RPBE gives an adsorbed Pt monomer on Ta(110) stretched biaxially by 3% (remark: not checked against measurements) an adatom migration barrier for hopping in the most favorable direction of 0.630 eV.
rev-vdW-DF2 predicts that a single Hf adatom on clean RuAl(110) (remark: the same calculation in r2SCAN+rVV10 missed its lab check on barriers) has an adatom migration barrier for hopping in the most favorable direction of 1.390 eV.
DFT-PBEsol gives Co/Ag(111) (single adatom, 1.5% biaxial compression) (remark: not checked against measurements) an adatom migration barrier for hopping in the most favorable direction of 0.067 eV.
r²SCAN+rVV10 predicts that a single Ta adatom on Au(111) under 1.5% of biaxial tension (remark: not checked against measurements; the adatom is metastable, as it's lower once it enters or rearranges the surface) has an adatom migration barrier for hopping in the most favorable direction of 0.144 eV and an energy barrier for the exchange mechanism with a surface atom of 0.124 eV.
r²SCAN+rVV10 predicts that a single Ir adatom on monolayer MoSe2 (remark: this method missed its lab check on barriers) has an adatom migration barrier for hopping in the most favorable direction of 1.179 eV.
r²SCAN+rVV10 gives a single cobalt adatom on the (111) surface of platinum with quarter-monolayer sulfur coverage (remark: not checked against measurements; the added element's arrangement is assumed) an adatom migration barrier for hopping in the most favorable direction of 0.370 eV.
DFT-PBEsol predicts that a single Na adatom on monolayer WS2 (remark: the same calculation in r2SCAN+rVV10 missed its lab check on barriers) has an adatom migration barrier for hopping in the most favorable direction of 0.064 eV.
HSE06//r²SCAN+rVV10 gives a single Fe adatom on clean GaN(10-10) (remark: the same calculation in r2SCAN+rVV10 missed its lab check on barriers; the adatom is metastable, as it's lower once it enters or rearranges the surface) an adatom migration barrier for hopping in the most favorable direction of 0.551 eV and an activation energy for surface diffusion by hopping, second-lowest-barrier direction of 1.639 eV.
RPBE gives an adsorbed Ir monomer on Al(111) stretched biaxially by 1.5% (remark: not checked against measurements; the adatom is metastable, as it's lower once it enters or rearranges the surface; it's partly embedded in the top layer) an adatom migration barrier for hopping in the most favorable direction of 0.292 eV.
rev-vdW-DF2 gives a single Cr adatom on F-terminated Si(111) (one F per surface Si atom) (remark: the same calculation in r2SCAN+rVV10 missed its lab check on barriers; an idealized termination) an adatom migration barrier for hopping in the most favorable direction of 0.148 eV.
RPBE gives a single Mn adatom on Mo(110) under 1.5% of biaxial tension (remark: not checked against measurements) an adatom migration barrier for hopping in the most favorable direction of 0.255 eV.
DFT-PBEsol predicts that a single W adatom on one layer of pseudomorphic Ir on Rh(111) (remark: not checked against measurements; the added element's arrangement is assumed) has an adatom migration barrier for hopping in the most favorable direction of 0.600 eV.